[r2SCAN+rVV10] TiTa₆W [Pm-3], Mn_Ti center, 1 in 4: density of states within about 0.4 eV of the Fermi level = 0.887 states/eV per atom, spin polarisation near the Fermi level = 3.90 %, net spin moment of the cell = 3.585 μB, largest spin moment on one atom = 3.453 μB
[HSE06 hybrid DFT] Cd₂OTe [I-42d], (1 1 0)-oriented surface, 6.1 Å film: electron affinity = 4.0 eV
[r2SCAN+SOC] Ir₂Al₈Ge [C2/m], (0 1 0)-oriented surface, 21.4 Å film: work function = 4.4 eV
[PET-OMAD-S (machine-learned potential)] Na₄Lu₄SeS₇ [R3m]: shear modulus (Hill average) = 29.51 GPa, Young's modulus (Hill average) = 74.10 GPa, highest zone-centre vibration of the computed cell = 260.8 cm⁻¹, energy of mixing from NaLuSe2 and NaLuS2 in the R-3m structure = 0.945 meV/atom, Poisson's ratio (Hill average) = 0.256, longitudinal speed of sound in a polycrystal = 4.131 km/s
[DFT (PBEsol)] CoCuIn₂ [P4/mmm], In_Co⁰ center, 32-atom cell, from the pure elements: formation energy = 1.7 eV
[r2SCAN meta-GGA] In₆CPN [P-1]: volume = 20 Å³ per atom
[HSE06 hybrid DFT] IrIn2O6 [P42/mnm], (001) surface, 14.7 Å film (remark: doubtful): electron affinity = 4.8 eV
[MACE-MPA-0 (machine-learned potential)] Nb12Al13Co [Cm], close pair: interaction energy of the pair (negative for attraction) = 0.383 eV
[HSE06 hybrid DFT] Cu2HgGeS3Se [Cm], In substituting for Hg, 1 in 4 (remark: doubtful): net spin moment of the cell = 0.250 μB, largest spin moment on one atom = 0.053 μB
[r2SCAN meta-GGA] Sc₂In₃GaN₆ [P3m1], Hg_In center (site 1 of 3), 1 in 9: net spin moment of the cell = 1 μB, largest spin moment on one atom = 0.121 μB
[DFT-LDA] Ba₃V₂O₃S₄ [P6₃]: density of states within about 0.4 eV of the Fermi level = 0.294 states/eV per atom, spin polarisation near the Fermi level = 65.64 %, largest spin moment on one atom = 1.418 μB
[HSE06 hybrid DFT] Co₂AgCu [R-3m], (11-20)-oriented surface, 3.9 Å film: theoretical band gap = 0.0 eV
[HSE06 hybrid DFT] In₈As₅Sb₃ [Pm]: theoretical gap between filled and empty levels = 0.000 eV
[DFT (PBEsol)] V₂IrCoGe₂ [Pm], W_V center (site 2 of 8), 1 in 16: substitution energy = 1.1 eV
[MACE-MPA-0 (machine-learned potential)] Fe3Pt2Ni2 [P-1]: volume = 13 Å³ per atom
[HSE06 hybrid DFT] Ca₅ZnIn₄, (110) slab, about 8 Å thick, with Al for the outermost In: density of states within about 0.2 eV of the Fermi level = 0.564 states/eV per atom